DFT results

Task: estimate the LDA result for Ba₂CaTe₃ (space group P-3m1, no. 164).
Answer: bulk modulus K 40 GPa

Task: estimate the GGA-PBEsol result for RuGe₂Al₆ (space group P-62m, no. 189).
Answer: lowest zone-center optical phonon frequency (negative if imaginary) 89.20 cm^-1